{"compound": "substrate-free HfO2 film with a thickness of 4 cation layers, cut parallel to the (100) plane of the polar Pca21 crystal", "system": "polar axis c, with 2 H2O taken up on each face per 25 Å² cell", "method": "r2SCAN+rVV10", "remark": "this method missed its lab check", "specific surface energy (mean of both faces, relative to the crystal and free H2O at 0 K) [J/m2]": -0.05}
{"compound": "β-Si3N4", "system": "substitutional Hf impurity at the Si site complexed with a substitutional Hf impurity at the Si site (Hf_Si–Hf_Si), in its lowest form at each charge", "method": "HSE", "remark": "not checked against measurements", "ΔE^f (q = 0, hydrostatic, ΔV/V0 = -1.5%) [meV]": 569, "ΔE^f (q = 0, hydrostatic, ΔV/V0 = +1.5%) [meV]": -561, "formation enthalpy change of the defect in charge state 0 with -2% equibiaxial strain in the (001) plane [meV]": 800, "formation enthalpy change of the defect in charge state 0 with +2% equibiaxial strain in the (001) plane [meV]": -942, "ΔE_form (-1% strain, uniaxial stress ∥ [100], q = 0, most stable orientation) [meV]": 60, "ΔE_form (+1% strain, uniaxial stress ∥ [100], q = 0, most stable orientation) [meV]": -182}
{"compound": "polar orthorhombic (Pca21) HfO2 with Pr on 6.25% of the cation sites and compensating vacancies on 1.56% of the O sites", "system": "stress-free, one quasi-random Hf30Pr2O63 cell, uniform polarization reversal through the tetragonal structure", "method": "r2SCAN+rVV10", "remark": "the tetragonal structure is distorted", "average anion displacement during polarization switching, measured against the cations [Å]": 0.533, "Z* of an anion averaged over its travel [e]": -1.94}
{"compound": "amorphous indium gallium zinc oxide with an atomic ratio of In:Ga:Zn = 2:1:2", "system": "O atom (of a hydroxyl; neighbours Zn at 1.94 Å (which has 4 O), In at 2.06 Å (5 O); H at 0.987 Å; 0.99 Å from the defect) at interstitial H (charge +1; as a hydroxyl; nearest metals Zn at 2.5 Å, In at 2.7 Å, Zn at 2.7 Å, In at 2.8 Å and In at 3.5 Å)", "method": "r2SCAN with half a core hole", "remark": "such values missed their lab check; a learned potential made the glass; includes a lasting rearrangement of the glass", "oxygen K-edge absorption threshold shift ΔE relative to the same atom in the absence of the defect [eV]": 2.27, "shift in the center of gravity of the O K-edge absorption relative to the same atom without the defect [eV]": 1.67}
{"compound": "bare TiN (100) substrate", "system": "P atom (in C4H10O3P; bonded to 3 O and C) of reacted BuPO3H2 (split into C4H10O3P (on Ti) and H (on Ti)), coverage 0.56 per nm²", "method": "r2SCAN on r2SCAN+rVV10 geometries", "remark": "other products may be lower; the hole is probably overscreened in this small cell", "Bader charge on core-ionised P, counting the hole's positive charge [e]": 2.84, "Bader electrons gained by the adsorbate upon core-hole creation (overestimates the charge transfer)": 0.35}
{"compound": "Cl on O's site in amorphous In-Zn oxide (In:Zn = 1:5)", "system": "Fermi level at the conduction band minimum, against ½Cl2 and ½O2", "method": "HSE06 (relaxed in HSE06)", "remark": "a learned potential made the glass; not checked against measurements; some sites trap no further electrons", "SD of E_form over sites (charge state +1) [eV]": 0.34}
{"compound": "4H-SiC", "system": "antisite C on the Si sublattice complexed with a vacancy on the Si sublattice (C_Si–V_Si), in its lowest form at each charge", "method": "HSE", "remark": "the spin is unsure; not checked against measurements", "lowest eigenvalue of the elastic dipole tensor in charge state -2, with the Fermi level at the VBM (positive for lattice expansion) [eV]": -14.3, "middle of the three eigenvalues of the elastic dipole P, charge state q = -2, Fermi level pinned at the VBM, P > 0 for expansion [eV]": -13.6, "highest elastic dipole principal value for the defect with charge -2, Fermi level at the top of the valence band (expansion positive) [eV]": 1.0}
{"compound": "pre-reaction complex of the gas-phase protolysis WO(NH2)2Cl2 + NH3 → WO(NH2)3Cl + HCl", "system": "singlet", "method": "ωB97X-D3(BJ)", "d(H–Cl) for the bond formed by the reaction [Å]": 2.71, "H-Cl Mayer bond order (bond formed by the reaction)": 0.00}
{"compound": "V_O + NH complex near the a-HfO2/a-SiO2 interface", "system": "1.2 Å into the amorphous HfO2 from interface 1", "method": "r²SCAN", "remark": "one site in one model; the passivant doesn't stay bonded at the defect; includes a wider rearrangement of the stack; an unsure charge correction; its depth differs with its charge; the same calculation in HSE06 missed its lab check", "trap energy ET − EV for the +6/+5 transition, with respect to the a-HfO2 valence band [eV]": 0.83, "trap energy ET − EV for the +5/0 transition, with respect to the a-HfO2 valence band [eV]": 1.21}
{"compound": "near-interface V_C at Al2O3/4H-SiC(0001)", "system": "1.4 Å into the 4H-SiC from interface 1, the Si face, (0001), of 4H-SiC against Al2O3, at a site bonded to 4 Si", "method": "TASK", "remark": "one site in one model; a metastable level in HSE06; the defect moves or rebonds away from this site; not converged with the cell's size; the same calculation in HSE06 missed its lab check", "Et − Ev (+4/+3), 4H-SiC [eV]": 0.03}
{"compound": "beta-Ga2O3", "system": "substitutional Li impurity at the Ga site complexed with a substitutional N impurity at the O site (Li_Ga–N_O), charge +2, at a 3-fold site of O and a 4-fold site of Ga, C1 symmetry, local vibrational mode: the highest of 3", "method": "r²SCAN", "remark": "its lab check passed, but had no case like this", "isotopic shift in harmonic frequency on replacing the defect's ¹⁴N with ¹⁵N [cm-1]": -22.0}
{"compound": "HCl-mediated Al–O bond scission in the Al2O3 model cluster Al(OH)2(H2O)-OAl(OH)2(H2O) in water", "system": "3 further explicit waters, etchant at 1 mol/L, its parts already together, a path on which the metal first binds the new group", "method": "ωB97M-V/SMD//B3LYP-D4", "remark": "this method missed its lab check; includes the metal's uptake of water; the metal may hold too few waters; forms with a further bridge, which can be much lower, were left out", "first transition-state free energy with respect to infinitely separated reactants (aluminum–chlorine bond formation and hydrogen transfer, 25 °C) [kJ/mol]": -35.5, "Gibbs free energy of the intermediate (bond intact, new non-water ligand on the metal) relative to the separated reactants at 25 °C [kJ/mol]": -46.5, "product-complex free energy at 25 °C, referenced to the free reactants [kJ/mol]": -27.3}
{"compound": "amorphous HfO2 between Ti3AlC(001) electrodes", "system": "Al atom (bonded to 1 N at 2.07 Å and 5 Ti at 2.65 to 3.00 Å; bonded to the added N; in the electrode's outer plane) at interstitial N (0.3 Å outside the electrode's outer plane) in a stack", "method": "LAK ΔSCF on r2SCAN geometries", "remark": "atoms' shifts narrowly missed their lab check; one small model of the interface; the stack's own moments are left out; the frozen core made Al's shifts 12% off in test molecules", "Al 2p core-level shift relative to the mean binding energy inside the defect-free electrode [eV]": 0.03}
{"compound": "α-cristobalite SiO2(101) with 4.9 single silanols per nm²", "system": "band of the O-H stretch of hydrogen-bonded OH bonded to Si (the higher in wavenumber of 2 such; one mode per cell) at the reacting site after the step O-SiMe3* + SiH2(NEt2)2 → O-SiH2(NEt2)* + SiMe3(NEt2) (earlier: SiMe3(NMe2) binds at O-H and loses NMe2 as HNMe2), 1.6 nm² cell", "method": "GGA-PBEsol", "remark": "the product may have lower forms", "average bond length for the stretching mode [Å]": 0.997}
{"compound": "Si vacancy near the nitrided SiO2/4H-SiC interfaces on both polar faces", "system": "3.8 Å into the 4H-SiC from interface 2, the C face, (000-1), of 4H-SiC against nitrided SiO2, at a site bonded to 4 C", "method": "r²SCAN", "remark": "one site in one model; the defect moves or rebonds away from this site; the same calculation in HSE06 missed its lab check", "effective correlation energy U_eff at charge state -1 [eV]": 0.90}
{"compound": "reaction CuI* + H* → Cu* + HI* on Al/Cu-terminated θ-CuAl2(101)", "method": "optB88-vdW//rev-vdW-DF2", "remark": "the same calculation in rev-vdW-DF2 missed its lab check; only an estimate, as no saddle converged", "activation barrier with respect to the separately adsorbed reactants [eV]": 1.67}
{"compound": "P_1 on Au(111)", "method": "RPBE", "remark": "the same calculation in r2SCAN+rVV10 missed its lab check on barriers", "lowest hopping diffusion barrier [eV]": 0.358}
{"compound": "α-Al2O3", "system": "substitutional Y impurity at the Al site complexed with a substitutional Y impurity at the Al site (Y_Al–Y_Al), charge +2, spin 1, about C1 symmetry, nucleus: Al with 6 O at 1.83 to 1.98 Å, 1.87 Å from the atom with the most spin", "method": "r2SCAN on HSE06 geometries", "remark": "the isotropic part lacks core polarization", "²⁷Al isotropic hyperfine coupling constant [MHz]": -8.42, "b(²⁷Al) = (A∥ − A_iso)/2 [MHz]": 0.30}
{"compound": "amorphous indium gallium zinc oxide with an atomic ratio of In:Ga:Zn = 2:3:1", "system": "Ga atom (bonded to 5 O at 1.81 to 2.06 Å), defect-free, quenched sample 6", "method": "LAK on r2SCAN geometries", "remark": "such values missed their lab check; a learned potential made the glass", "⁷¹Ga quadrupolar coupling constant C_Q [MHz]": -37.1}
{"compound": "rutile SnO2", "system": "substitutional Cd impurity at the Sn site (Cd_Sn), net spin 1 μB at charge -1 and 0 μB at charge -2", "method": "DD-r2SCAN + one-dimensional multiphonon theory with HSE06 coupling", "remark": "from an extrapolated curve; other routes probably dominate; depends on where the coupling is taken; such values missed their lab check badly, and real capture can be far faster", "hole capture cross-section σp at 300 K via direct multiphonon emission, defect charge q = -2 before capture [cm²]": 3e-23}
{"compound": "H-covered Ge(100)-p(2×1) with all dimers doubly occupied (one H per dimer Ge)", "system": "O atom (in OH; bonded to H, and to Ge of the surface) of reacted atomic O (turned into OH (with H from the slab, on Ge)), coverage 0.78 per nm²", "method": "r2SCAN ΔSCF on r2SCAN+rVV10 geometries", "remark": "other products may be lower", "EB(O 1s) (adsorbate-free surface E_vac = 0, calibrated to one experimental line) [eV]": 535.95}
{"compound": "gas-phase ion-pair formation e⁻ + Nb(tBu)F4 → NbF4⁻ + tBu⁺ + e⁻", "method": "ωB97M-V//ωB97X-D3(BJ)", "remark": "not checked against measurements; far from the other functionals", "0 K thermochemical threshold energy [eV]": 6.92}
{"compound": "aqueous oxidation of the Si-Si bond of SiF-Si at a corner of a ten-atom cage cut from silicon and capped with H, as on a (111) face (a cluster model of silicon) by H2SO5", "system": "3 further explicit waters, etchant at 1 mol/L, its parts already together, one-step oxidation", "method": "PBE0-D3(BJ)/SMD//B3LYP-D4", "remark": "this method missed its lab check", "free energy of activation ΔG_act (25 °C, max. rise from reactants or any prior minimum) [kJ/mol]": 101.5, "log10 of the per-bond transition state theory rate in s⁻¹ at 25 °C with 1 M preformed etchant complex": -5.0}
{"compound": "clean Rh(111) single-crystal surface", "system": "ordered monolayer of C6H6O (R-OH → RO* + ½ H2, R = phenyl), 4.6 molecules per nm², 2 per cell", "method": "optB88-vdW on rev-vdW-DF2 geometries", "remark": "not checked against measurements; noisy by about 0.05 eV", "φ (uncoated substrate) [eV]": 5.47}